Calculated properties

An O atom (bonded to 1 In and 2 Ga; 3.27 Å from the defect) at an O vacancy (charge 0; the missing O was bonded to 4 In; nearest metals In at 1.9 Å, In at 2.1 Å, In at 2.2 Å, Ga at 3.3 Å and In at 3.6 Å) in amorphous In-Ga oxide (In:Ga = 1:2) was studied in LAK on r2SCAN geometries (remark: such values missed their lab check; a learned potential made the glass), where its C_Q (e²qQ/h) of ¹⁷O equals 4.85 MHz.
a single N-for-O substitution in an amorphous oxide with cation composition In:Ga:Zn = 3:2:1 (nearest neighbors of the original O atom: Ga (1.87 Å), Zn (2.04 Å), Zn (2.09 Å), In (2.10 Å), E<sub>F</sub> = E<sub>C</sub>, vs. ½N<sub>2</sub> and ½O<sub>2</sub>) was studied in HISS (remark: a learned potential made the glass; not checked against measurements, and a related check on crystals missed; one site in one model), where its defect formation energy E^f[X^q] for q = -1 equals 3.70 eV.
Within PBE0-D3(BJ)//ωB97X-D3(BJ), gaseous iBu (name: isobutyl radical) (remark: not checked against measurements) is found to have a first vertical ionization energy of 8.32 eV, a first adiabatic ionization energy (cation relaxes to a rearranged structure) of 6.44 eV and a VDE of the anion of 0.33 eV.
Within LAK on r2SCAN geometries, an In atom (bonded to 6 O; 2.82 Å from the defect) at interstitial H (charge -1; as a hydroxyl; nearest metals In at 2.7 Å, In at 2.8 Å, In at 2.8 Å, Ga at 2.8 Å and Ga at 2.9 Å) in low-density amorphous structure of InGaZnO<sub>4</sub> at 4.75 grams per cubic centimetre (remark: such values missed their lab check, which had only other elements; a learned potential made the glass; it may ionize in a larger cell; metals trap two of the electrons, and in HSE06 such forms are almost never as stable as charge +1; includes a lasting rearrangement of the glass) is found to have a C_Q(¹¹⁵In) of 190 MHz.
the Σ55 (9-52)[11-2] symmetric tilt grain boundary in fcc Ir was studied in PBEsol (remark: not checked against measurements), where its work of separation equals 4.85 J m⁻².
Within HSE06 (partly with r2SCAN force constants) + T-matrix and Boltzmann transport, aluminum-site ruthenium in w-AlN (charge state +1, free-carrier scattering neglected, defect concentration 1 × 10²⁰ cm⁻³, directionally averaged) (remark: the same calculation in r2SCAN missed its lab check on dopants that give free carriers; the defect's scattering is probably a little low; from a small supercell, whose images affect the defect strongly) is found to have a relative reduction in κ<sub>ph</sub> (300 K) of 61 % and an extra thermal resistivity at T = 300 K of 4.7 m K/kW.
Within r2SCAN+rVV10, a full inhibitor layer of butanethiol (bound by BuSH + NH2* → C4H9S* + NH3) on amorphous Si3N4 with 4.3 NH2 and 4.3 NH per nm² (1.16 nm² cell, 2.6 molecules per nm²) (remark: one patch of a glass that a learned potential made; the slab has a lower form; this layer may not form) is found to have a diameter of the largest gap after removing the most weakly bound molecule of 5.9 Å, a fractional surface coverage by the molecules' van der Waals spheres of 0.75, a widest opening diameter of 3.0 Å and a mean z<sub>top</sub> of the molecules above the surface of 4.0 Å.
the aqueous reaction NH2OH + Si(OH)(OSiH3)3 → Si(ONH2)(OSiH3)3 + H2O (undissociated molecules at 1 mol/L in pure water, no explicit solvent) was studied in DLPNO-CCSD(T)/CBS//B3LYP-D4 plus ωB97M-V/SMD solvation (remark: checked against only a few measurements), where its Gibbs free energy of reaction at 25 °C equals 11.0 kJ mol⁻¹.
Within PBEsol on r2SCAN+rVV10 geometries, a substrate-free ZrO<sub>2</sub> film 2 cation layers thick, cut parallel to the (001) plane of the antipolar Pbca crystal (indexed with a = 10.1 Å, b = 5.3 Å, c = 5.1 Å, no adsorbates) (remark: not checked against measurements) is found to have a ΔE<sub>bulk</sub> of the parent phase relative to the m-phase (P21/c) of 41.0 meV per cation.
Within r2SCAN-D4//ωB97X-D3(BJ), the gas-phase dissociative electron attachment e⁻ + PhCOOH → Ph⁻ + HOCO (parent molecule: benzoic acid) (remark: not checked against measurements) is found to have an E<sub>th</sub> (thermochemical, 0 K) of 3.50 eV.
the gas-phase dissociative ionization e⁻ + RhMe(CO)4 → RhMe(CO)3⁺ + CO + 2 e⁻ was studied in B2GP-PLYP-D3(BJ)//ωB97X-D3(BJ) (remark: not checked against measurements), where its E<sub>th</sub> (thermochemical, 0 K) equals 9.23 eV.
A free-standing 1.05 nm thick (110) film of RhAl in Pm-3m (5 atomic layers, with 8 N atoms/nm² adsorbed in an ordered layer on the top face, 300 K, current along [1-10]) was studied in PBEsol on rescaled r2SCAN geometries (remark: not checked against measurements; functionals differ widely on its moments), where its Sharvin conductance per width G<sub>Sh</sub>/W at a Fermi-level offset of -0.2 eV equals 7.16 G₀/nm, its Sharvin conductance per width G<sub>Sh</sub>/W at a Fermi-level offset of -0.1 eV equals 6.45 G₀/nm, its Sharvin conductance per width G<sub>Sh</sub>/W at a Fermi-level offset of +0.1 eV equals 4.90 G₀/nm and its Sharvin conductance per width G<sub>Sh</sub>/W at a Fermi-level offset of +0.2 eV equals 4.30 G₀/nm.
Within RPBE, LiNbO3 in R3c (LiNbO3-type structure, in compression along [2-1-10], other stresses relaxed) is found to have a compressive Cauchy stress at a compressive strain of 0.8% of 1.06 GPa, a compressive Cauchy stress at a compressive strain of 2% of 2.70 GPa, a compressive Cauchy stress at a compressive strain of 4% of 5.73 GPa, a compressive Cauchy stress at a compressive strain of 6% of 8.74 GPa, a compressive Cauchy stress at a compressive strain of 8% of 11.3 GPa and a compressive Cauchy stress at a compressive strain of 10% of 13.0 GPa.
One H2O molecule in amorphous Ta2O5 (at one cell's lowest site, centred 2.45 Å from the nearest atom of the undisturbed glass, closest contact H to O 1.88 Å, at rest) was studied in r2SCAN+rVV10 (remark: a learned potential made the glass; for the intact gas, which may also react with the glass), where its net AIM charge on the molecule equals 0.05 e, its maximum intramolecular bond distance equals 0.979 Å, its maximum displacement d<sub>max</sub> of any glass atom equals 0.21 Å and its energy cost of deforming the glass equals 0.60 eV.
In-doped wurtzite AlN with In on 16.7% of cation sites ((0001) film, ε<sub>xx</sub> = ε<sub>yy</sub> = -2%, single SQS cell (Al<sub>40</sub>In<sub>8</sub>N<sub>48</sub>), single ferroelectric domain) was studied in LDA (remark: not checked against measurements), where its e33 equals 1.13 C m⁻², its e31 equals -0.76 C m⁻², its e15 equals -0.53 C m⁻² and its effective thin-film piezoelectric coefficient e<sub>31</sub>,f equals -1.08 C m⁻².
Within transition-state theory with Eckart tunneling on r2SCAN-D4//ωB97X-D3(BJ), the gas-phase silylation reaction WBr₅ + Si₂H₆ → W(SiH₃)Br₄ + SiH₃Br (remark: not checked against measurements; strong spin-orbit coupling is left out) is found to have a log10 k at 100 °C (high-pressure limit, k in cm³ molecule⁻¹ s⁻¹) of -33.2, a log10 k at 200 °C (high-pressure limit, k in cm³ molecule⁻¹ s⁻¹) of -29.5, a log10 k at 300 °C (high-pressure limit, k in cm³ molecule⁻¹ s⁻¹) of -27.1 and a log10 k at 400 °C (high-pressure limit, k in cm³ molecule⁻¹ s⁻¹) of -25.3.
Within LDA, CdSnO<sub>3</sub> in its perovskite form (Pnma phase, no external stress, a ≤ b ≤ c in pseudocubic notation) (remark: the same calculation in PBEsol on the r2SCAN+rVV10 structure missed its lab check) is found to have an optical dielectric constant ε<sub>opt</sub> (E ∥ a) of 5.13, an ε<sub>∞</sub> (E ∥ b) of 5.13 and a c-axis electronic dielectric constant of 5.09.
A nitrogen–tin defect pair (N<sub>Si</sub>–Sn<sub>Si</sub>) in diamond cubic Si (charge 0, spin 1/2, about C3v symmetry, nucleus: Si with 4 Si at 2.35 to 2.36 Å, 7.78 Å from the atom with the most spin, mean of 3 alike) was studied in HSE06, where its local spin population from Voronoi analysis equals 0.007 electrons, its s-projected spin magnetization within the atom's PAW sphere equals 0.001 electrons and its PAW-sphere p spin population of the atom equals 0.001 electrons.
transition state 2 of the Si(NHSiH<sub>3</sub>)(OH)<sub>2</sub>-NHSiH<sub>3</sub> + HF<sub>2</sub>⁻ reaction in water (Si-N cleavage, silicon nitride cluster model) (3 further explicit waters, etchant at 1 mol/L, associative path; at this point: Si-N breaks) was studied in ωB97M-V/SMD//B3LYP-D4, where its bond order (Wiberg) of the Si–N linkage to the departing fragment equals 0.17, its IAO charge on the central Si atom equals 1.89 e and its leaving-nitrogen IAO charge equals -0.99 e.
Within ωB97X-D3(BJ), the reactant complex of the gas-phase ligand exchange Ir(Me-amd)(CO)2 + BH3 → IrH(CO)2 + BH2N(C(CH3)(NCH3))(CH3) (singlet; Me-amd: N,N'-dimethylacetamidinate) is found to have a d(Ir–N) for the bond broken by the reaction of 2.09 Å, a Mayer bond order of the Ir–N bond broken in the reaction of 0.94, a d(B–H) for the bond broken by the reaction of 1.22 Å, a Mayer bond order of the B–H bond broken in the reaction of 0.94, an Ir-H internuclear distance for the bond formed in going from reactants to products of 3.06 Å and a MBO of the Ir–H bond that forms in the reaction of 0.00.
Within transition-state theory with Eckart tunneling on ωB97M-V//ωB97X-D3(BJ), the gas-phase abstraction Cu(acac)2 + OH → Cu(CH3C(O)CHC(CH2)O)(acac) + H2O (acac: acetylacetonate) (remark: not checked against measurements) is found to have a log10 k at 100 °C (high-pressure limit, k in cm³ molecule⁻¹ s⁻¹) of -12.5, a log10 k at 200 °C (high-pressure limit, k in cm³ molecule⁻¹ s⁻¹) of -12.5, a log10 k at 300 °C (high-pressure limit, k in cm³ molecule⁻¹ s⁻¹) of -12.5 and a log10 k at 400 °C (high-pressure limit, k in cm³ molecule⁻¹ s⁻¹) of -12.5.
An O atom (bonded to 3 Ga; 2.42 Å from the defect) at an O vacancy holding one H (charge +1; as H on metal; the missing O was bonded to 3 Ga; nearest metals Ga at 1.8 Å, Ga at 2.0 Å, Ga at 2.3 Å, Ga at 3.1 Å and Ga at 3.2 Å) in amorphous Ga<sub>2</sub>O<sub>3</sub> was studied in r²SCAN (remark: not checked against measurements; a learned potential made the glass; without the cell's charged background, about 0.2 eV higher per unit of positive charge; with the core hole its sign may differ), where its initial-state chemical shift of the O 1s binding energy from its mean in the defect-free film equals 0.29 eV and its ΔE<sub>B</sub>(O 1s, initial state) with respect to the same site in the defect-free cell equals 0.03 eV.
Within r²SCAN, tetragonal (P42/nmc) Hf0.5Zr0.5O2 with La on 6.25% of the cation sites, compensating vacancies on 1.56% of the O sites and uncompensated vacancies on 3.12% of the O sites (stress-free, one quasi-random Hf15Zr15La2O61 cell) (remark: the same calculation in r2SCAN+rVV10 missed its lab check; the tetragonal cell is distorted, and is tetragonal only on average) is found to have a ⟨ε^S⟩, static relative permittivity of 35.3, an ε<sub>min</sub>^S (static, smallest principal value) of 23.1, an intermediate principal clamped static permittivity ε^S of 37.7 and a largest eigenvalue of the static dielectric tensor at fixed strain of 45.0.
the wet-etch step in which aqueous HF<sub>2</sub>⁻ breaks the Si-H bond of SiGe (modeled as the cluster Si(GeH<sub>3</sub>)<sub>2</sub>(OH)-H) (1 M etchant, 3 more waters treated explicitly, associative channel) was studied in ωB97M-V/SMD//B3LYP-D4 (remark: this method missed its lab check), where its gas-phase electronic contribution to the activation free energy at 25 °C equals -59.8 kJ mol⁻¹, its continuum solvation contribution to the Gibbs energy of activation at 25 °C equals 74.2 kJ mol⁻¹, its ΔZPE term of the free-energy barrier ΔG‡ at 25 °C equals 2.4 kJ mol⁻¹, its thermal enthalpy part of the Gibbs energy barrier at 25 °C equals -2.3 kJ mol⁻¹ and its entropy correction (-TΔS) to the Gibbs activation energy at 25 °C equals 58.1 kJ mol⁻¹.